At the HSE level, RbLiH2Br2Cl2 in C2 (+1.2% uniaxial strain along [010]) shows a calculated band gap of 5.7 eV.
At the PBEsol+DMFT level, CaNi₂Sb₂ in #12 shows a largest long-lived d-shell local moment in the paramagnetic state of 0.064 μ_B, a largest instantaneous d-shell magnetic moment of 0.930 μ_B and a m*/m_band of 1.242.